| formula | case | theory | remark | activation energy for molecular desorption from the Arrhenius equation at 250 °C [eV] | log10 of the prefactor of molecular desorption in s⁻¹ at 250 °C | log10 of the rate coefficient for molecular desorption in s⁻¹ at 150 °C | log10 of the rate coefficient for molecular desorption in s⁻¹ at 250 °C |
|---|---|---|---|---|---|---|---|
| clean (111) surface of copper | tricarbonyl(trimethylenemethane)ruthenium adsorbed on a full inhibitor layer of 1-octanethiol (bound by OctSH → C8H17S* + ½ H2; 6.1 per nm²), less one molecule per cell,, 1.48 nm² supercell | transition-state theory on r2SCAN+rVV10 | not checked against measurements; with estimated vibrations | 0.47 | 17.6 | 11.9 | 13.0 |